Simulation summary

compound, space group, case, functional, remark, Fermi contact term for ⁶⁹Ga [MHz], Ga-69 dipolar hyperfine constant A_dip (A∥ = A_iso + 2A_dip) [MHz]
ZnGaInO4, P2/m, "point defect Rh_Ga, Ga and Zn ordered in rows, charge -1, spin 1/2, about Cs symmetry, nucleus: Ga with 5 O at 1.87 to 2.15 Å, 5.51 Å from the atom with the most spin", r²SCAN on HSE06 geometries, "rough, as it's sensitive to the k-mesh; the isotropic part lacks core polarization; in a test radical the isotropic part was over 25% off the all-electron value", 8.60, 0.56